First-principles data

1. (100) TiTa2NbC4 surface (I-4m2), film thickness 8.8 Å: DFT (r2SCAN) surface formation energy 1.63 J/m^2
2. AgInSn (P2/m), neutral In monovacancy (V(In)), supercell of 24 atoms: DFT (r2SCAN) DOS near EF (about ±0.4 eV) 0.379 states/eV per atom
3. TiMo3S7Se (Pm): vdW-DF-cx DOS near EF (about ±0.4 eV) 0.325 states/eV per atom
4. FeAlGe (I4mm), Sn incorporated on the Ge sublattice (Sn(Ge)), 1-in-9 replacement: PBEsol+DMFT largest local d moment surviving at long times in the paramagnet 0.764 μB, largest equal-time local magnetic moment of any d shell 1.786 μB
5. Ag4BiSb3O4S4 (I4mm): OFR2 (remark: doubtful: it includes the strain energy of another functional's geometry) mixing energy relative to AgBiOS and AgSbOS in the P4/nmm structure -6.778 meV/atom
6. Ti4MnSe8 (R-3m): DFT (r2SCAN) largest atomic spin magnetic moment 4.428 μB
7. PtS4F (P-1), O incorporated on the F sublattice (O(F)), 1-in-4 replacement: r2SCAN+D3(BJ) (remark: doubtful) M_tot per cell 0.333 μB, largest atomic spin magnetic moment 0.053 μB
8. CuGeO3 (P21/c), (010) surface, 10.1 Å film: DFT (PBEsol) electron affinity 6.32 eV
9. NbPd6Sb (P4/mmm): DFT (r2SCAN) V/N 15.8 Å³/atom
10. Ir4Pt4Cu3Ni3 (P1): r2SCAN+rVV10 ΔHf 0.05 eV/atom
11. RbK2NbO4 (I-42m), (100) surface, 11.8 Å film: DFT (PBEsol) average nearest-neighbor distance ⟨dNN⟩ 2.165 Å, geometric slab thickness excluding atomic radii 10.02 Å, smallest interatomic separation 1.849 Å
12. (11-20) LiBaP surface (P63/mmc), film thickness 9.0 Å: hybrid DFT (HSE06) surface formation energy 0.73 J/m^2